Calculated properties

AgMnTe2 (Cm, no. 8); DFT-PBEsol; magnetic moment 0.00 Bohr magnetons per atom
Zr2RuGe2 (P4/mbm, no. 127), under uniaxial strain of +1% in the [110] direction, other dimensions fixed; DFT-PBEsol; DOS near EF (about ±0.2 eV) 0.352 states/eV per atom; elastic strain energy 1.716 meV/atom; uniaxial stress σ (positive in tension) 3.124 GPa